{"compound": "PtAu3", "system": "(110) film, about 8 Å thick ({100} on the underlying cubic axes)", "method": "HSE06", "DOS within ~0.2 eV of EF [states/eV per atom]": 0.252}
{"compound": "Ru3TaTi2 (010) surface", "space_group": "Cmmm, orthorhombic", "system": "slab thickness = 19.5 Å", "method": "GAM", "DOS within ~0.2 eV of EF [states/eV per atom]": 0.569}
{"compound": "Al4IrNi2Ru (11-20) surface", "space_group": "R-3m, rhombohedral", "system": "slab thickness = 10.4 Å", "method": "LDA", "remark": "doubtful", "DOS within ~0.2 eV of EF [states/eV per atom]": 0.446}
{"compound": "Ba2Sr3Ca4", "space_group": "C2/m", "method": "r²SCAN+SOC", "DOS within ~0.2 eV of EF [states/eV per atom]": 1.249}
{"compound": "AuY", "space_group": "Cmcm, orthorhombic", "method": "PBEsol", "DOS within ~0.2 eV of EF [states/eV per atom]": 0.699, "Fermi velocity averaged over the Fermi surface [10⁵ m/s]": 3.797}
{"compound": "Ta4AuSiC2", "space_group": "P-6m2", "method": "SOGGA", "DOS within ~0.2 eV of EF [states/eV per atom]": 0.425}
{"compound": "CN2Nb2Ti (110) surface", "space_group": "I4/mmm, tetragonal", "system": "slab thickness = 4.3 Å", "method": "PBEsol", "remark": "doubtful", "DOS within ~0.2 eV of EF [states/eV per atom]": 0.526}
{"compound": "Mo3V2 (10-11) surface", "space_group": "R-3m, rhombohedral", "system": "slab thickness = 10.8 Å", "method": "PBEsol", "DOS within ~0.2 eV of EF [states/eV per atom]": 0.926}
{"compound": "Mg2Pd4Sn3", "system": "(001) surface slab, ~9 Å slab cut parallel to {0001} of the hexagonal parent structure, with Si occupying the outermost Sn sites", "method": "r2SCAN", "DOS within ~0.2 eV of EF [states/eV per atom]": 0.390}
{"compound": "C4NbTa2V (11-20) surface", "space_group": "R-3m, rhombohedral", "system": "slab thickness = 4.6 Å", "method": "r²SCAN+SOC", "DOS within ~0.2 eV of EF [states/eV per atom]": 0.531}
{"compound": "Al3Ti2", "system": "(100) surface slab, ~8 Å slab cut parallel to the {110} planes of the cubic parent structure", "method": "r2SCAN", "DOS within ~0.2 eV of EF [states/eV per atom]": 0.700}
{"compound": "AuNiSn2 (100) surface", "space_group": "Pmmn, orthorhombic", "system": "slab thickness = 5.8 Å", "method": "PBEsol", "remark": "doubtful", "DOS within ~0.2 eV of EF [states/eV per atom]": 0.595}
{"compound": "AgGaZn (11-20) surface", "space_group": "P3m1, trigonal", "system": "slab thickness = 7.3 Å", "method": "r2SCAN", "DOS within ~0.2 eV of EF [states/eV per atom]": 0.378}
{"compound": "CuIn2Sb2", "space_group": "P21/c", "system": "(001) surface, 8.4 Å film", "method": "rev-vdW-DF2", "remark": "doubtful", "DOS within ~0.2 eV of EF [states/eV per atom]": 0.247}
{"compound": "Heusler InMgNi2 (110) surface", "system": "slab thickness = 6.5 Å", "method": "PBEsol", "DOS within ~0.2 eV of EF [states/eV per atom]": 0.648}
{"compound": "B3TaTi (001) surface", "space_group": "Cmcm, orthorhombic", "system": "slab thickness = 6.1 Å", "method": "r²SCAN+SOC", "DOS within ~0.2 eV of EF [states/eV per atom]": 0.387}
{"compound": "V5MoFe4", "space_group": "P4/mmm", "system": "(110) surface, 4.1 Å film", "method": "r2SCAN", "remark": "doubtful", "DOS within ~0.2 eV of EF [states/eV per atom]": 0.850, "spin polarization ratio near the Fermi energy [%]": 18.06, "largest on-site spin moment [Bohr magnetons]": 2.658}
{"compound": "Ta5Ti (001) surface", "space_group": "P21/m, monoclinic", "system": "slab thickness = 16.0 Å", "method": "PBEsol", "DOS within ~0.2 eV of EF [states/eV per atom]": 1.523}
{"compound": "Ni4Ru", "space_group": "Immm, orthorhombic", "method": "r²SCAN-L", "DOS within ~0.2 eV of EF [states/eV per atom]": 1.568}
{"compound": "AsSe3Sn", "space_group": "P63mc, hexagonal", "system": "freestanding sheet, 3 ML", "method": "HSE06+D3(BJ)", "DOS within ~0.2 eV of EF [states/eV per atom]": 0.413}
{"compound": "Cu2InMn (110) surface", "space_group": "Fm-3m, cubic", "system": "slab thickness = 4.3 Å", "method": "AM05", "DOS within ~0.2 eV of EF [states/eV per atom]": 0.660, "spin polarization ratio near the Fermi energy [%]": -17.91, "largest on-site spin moment [Bohr magnetons]": 3.883}
{"compound": "Al5BaSc4 (101) surface", "space_group": "P4/mmm, tetragonal", "system": "slab thickness = 13.6 Å", "method": "BEEF-vdW", "DOS within ~0.2 eV of EF [states/eV per atom]": 0.709}
{"compound": "WZn3Zr4 (110) surface", "space_group": "P4/mmm, tetragonal", "system": "slab thickness = 11.8 Å", "method": "r2SCAN", "DOS within ~0.2 eV of EF [states/eV per atom]": 0.809}
{"compound": "Pd6SiSn2 (10-10) surface", "space_group": "P-62m, hexagonal", "system": "slab thickness = 6.0 Å", "method": "r2SCAN", "DOS within ~0.2 eV of EF [states/eV per atom]": 0.314}